Calculated properties

| Compound | Space group | Theory | Maximum phonon wavenumber [1/cm] | Mean vibrational frequency [1/cm] | Debye temperature θ_D from the average phonon frequency [K] | Width of the largest phonon bandgap [1/cm] | Zero-point vibrational energy (ZPVE) [meV per atom] | Specific heat at constant volume at 298 K [J/(g K)] |
|---|---|---|---|---|---|---|---|---|
| Ca₂MnAlSe₅ | Cmc2₁ | r2SCAN | 426 | 156 | 300 | 80 | 29.1 | 0.380 |